Computed values

NaYS2 (R-3m, No. 166) / r2SCAN+rVV10 / ΔHf -2.16 eV/atom
SrInSn (P6_3mc, No. 186) / hybrid DFT (HSE06) / ΔHf -0.52 eV/atom
Sr3SnSeS3 (Pmn2_1, No. 31) / hybrid DFT (HSE06) / theoretical smallest direct gap 0.81 eV / theoretical Eg^SOC 0.76 eV / mass density 4.19 g/cm3 / energy relative to competing phases 22 meV per atom
Li2O2 (Cmce, No. 64) / r2SCAN, of the electrons alone, at long wavelengths / refractive index 1.616 / double refraction 0.135
Li2ThAs2 (P-3m1, No. 164) / DFT (r2SCAN) / me* 0.69 m0
Ta2Be2Si (Cmcm, No. 63) / r2SCAN+rVV10, from the optical spectrum / plasma frequency of the Drude term 3.51 eV
ordered In0.5Ga2.5BO6 (P2_1/m, No. 11) / DFT (r2SCAN) / mass density 5.87 g/cm3 / energy relative to competing phases 44 meV per atom / cohesive energy of the solid 5.31 eV/atom
Ti5AlC3H (P3m1, No. 156) / r2SCAN+rVV10 / volume 11.5 Å³ per atom
Rh2Al2Si (P-3m1) / DFT (r2SCAN) / mass density 6.47 g/cm3 / cohesive energy of the solid 5.39 eV/atom / density of states at the Fermi level 0.353 per eV per atom
Sn2WO5 (C2/m, No. 12) / DFT (r2SCAN) / net spin moment 0.00 μB/atom
CuGaSi2As4 (P-42c) / DFT (r2SCAN) / me* 0.18 m0
LiBF4 (Pmn2_1, No. 31) / DFT (PBEsol) / net spin moment 0.00 μB/atom